Computed values

We ran r2SCAN+rVV10 on AuNa2Sb [Cmcm, no. 63] and found that its density is 6.03 g/cm³, its energy above competing phases is -45 meV/atom and its cohesive energy is 2.73 eV/atom. Measurements on TlI (Cmcm) find a density of 7.09 g/cm³ (specific gravity) and a cohesive energy of 425 kJ/mol (heats of formation). We ran r2SCAN+rVV10 on TlI (thallium iodide) [P6_3/mmc, no. 194] and found that its density is 5.24 g/cm³ and its cohesive energy is 2.49 eV/atom. We ran PBE on Rh3Pd3AsTe2 [P-62m] and found that its density is 10.46 g/cm³, its energy above competing phases is 66 meV/atom, its cohesive energy is 4.31 eV/atom and its states at Fermi level is 0.83 per eV per atom. Measurements on CdBr2 (C19, R-3m) find a density of 5.192 g/cm³. Measurements on CdBr2 (R-3m) find a cohesive energy of 2.27 eV per atom. We ran r2SCAN+rVV10 on 4H-cadmium bromide and found that its density is 5.24 g/cm³, its energy above competing phases is -110 meV/atom and its cohesive energy is 2.48 eV/atom. We ran r2SCAN+rVV10 on Cs2KScI6 [Fm-3m] and found that its density is 4.01 g/cm³, its energy above competing phases is 40 meV/atom and its cohesive energy is 3.17 eV/atom. When TlSbF6 (thallium hexafluoroantimonate) [R-3, no. 148] is calculated with r²SCAN, the density is 5.66 g/cm³, the energy above competing phases is -169 meV/atom and the cohesive energy is 3.71 eV/atom. When NaPtH2 [P4/mmm] is calculated with r²SCAN, the density is 8.21 g/cm³, the cohesive energy is 3.19 eV/atom and the states at Fermi level is 0.112 per eV per atom. When MnMgGe [P4/nmm, no. 129] is calculated with r2SCAN+rVV10, the density is 4.85 g/cm³, the energy above competing phases is -28 meV/atom, the cohesive energy is 3.42 eV/atom and the states at Fermi level is 0.29 per eV per atom. In the lab, SrI2 (Pbca) shows a density of 4.55 g/cm³. We ran rev-vdW-DF2 on SrI2 (strontium iodide) [Pnma, no. 62] and found that its density is 4.49 g/cm³. When Re3Os4N [P-6m2] is calculated with r²SCAN, the density is 21.09 g/cm³, the energy above competing phases is 51 meV/atom, the cohesive energy is 7.53 eV/atom and the states at Fermi level is 0.53 per eV per atom. When AlInTe3 [Cc, no. 9] is calculated with r2SCAN+rVV10, the density is 5.13 g/cm³, the energy above competing phases is -5 meV/atom and the cohesive energy is 3.25 eV/atom. We ran r²SCAN on CdCaLi2 [Fm-3m, no. 225] and found that its density is 3.03 g/cm³, its cohesive energy is 1.73 eV/atom and its states at Fermi level is 0.734 per eV per atom. When MoHf2Li10N8 [P2_1, no. 4] is calculated with r²SCAN, the density is 5.07 g/cm³ and the energy above competing phases is 44 meV/atom. We ran r²SCAN on Be2RaO3 [P-62m, no. 189] and found that its density is 5.63 g/cm³ and its cohesive energy is 5.80 eV/atom. We ran r²SCAN on ScAl2CON [R-3m] and found that its density is 3.51 g/cm³, its energy above competing phases is 24 meV/atom and its cohesive energy is 6.22 eV/atom. When K2HfSe3 [C2/m] is calculated with r2SCAN+rVV10, the density is 4.91 g/cm³, the energy above competing phases is -56 meV/atom and the cohesive energy is 4.34 eV/atom.